1. O vacancy with added S near the amorphous SiO₂/amorphous InGaZnO₄ interface, 0.3 Å into the amorphous SiO2 from interface 1: HISS (remark: one site in one model; the passivant doesn't stay bonded at the defect; includes a wider rearrangement of the stack; its depth differs with its charge; the same calculation in HSE06 missed its lab check) +4/+2 CTL referenced to the VBM of amorphous InGaZnO₄ 1.68 eV
2. an O vacancy with added N near the interface of amorphous Al2O3 on amorphous InGaZnO4, 0.2 Å into the amorphous InGaZnO4 from interface 1: r2SCAN (remark: one site in one model; a metastable level in HSE06; the glass itself may hold the carrier; the defect moves or rebonds away from this site; includes a wider rearrangement of the stack; the same calculation in HSE06 missed its lab check) +3/+2 CTL referenced to the VBM of amorphous InGaZnO₄ 0.74 eV
3. interstitial O near the a-HfO₂/a-InGaZnO₄ interface, 6.1 Å into the amorphous InGaZnO4 from interface 1, bonded to 1 In + 1 O + 1 Zn at charge 0, bonded to 3 Ga + 1 In at charge -2: HSE06 (remark: one site in one model; the glass itself may hold the carrier; this method missed its lab check) 0/-2 CTL referenced to the VBM of amorphous InGaZnO₄ 1.87 eV, separation between the amorphous InGaZnO₄ conduction-band edge and the 0/-2 trap level, EC − Et 0.75 eV, 0/-2 CTL referenced to the VBM of amorphous HfO₂ 1.63 eV, separation between the amorphous HfO₂ conduction-band edge and the 0/-2 trap level, EC − Et 3.92 eV